Th2Pd2In (P4/mbm) by DFT (r2SCAN) → cell volume per atom 24.0 A^3/atom
AlNbO₄ (aluminum niobate) (P2₁2₁2, #18) by DFT-PBEsol → cell volume per atom 10.1 A^3/atom
Cd4HgSeTe4 (Imm2) by DFT (r2SCAN) → cell volume per atom 34.0 A^3/atom
Hf₅MoRu₄ (P4/mmm, #123) by PET-OMAD-S (machine-learned potential) → cell volume per atom 16.7 A^3/atom
Ba₃Hf₃As₅P (Cm, #8) by hybrid DFT (HSE06) → cell volume per atom 26.2 A^3/atom
BiAlB₂O₆ (C2, #5) by DFT-PBEsol → cell volume per atom 14.1 A^3/atom
Sb₂H₈IBr (P4mm, #99) by HSE06+D3 → cell volume per atom 16.7 A^3/atom
SnC5Si2 (I-4) by SevenNet-0 (machine-learned potential) → cell volume per atom 10.3 A^3/atom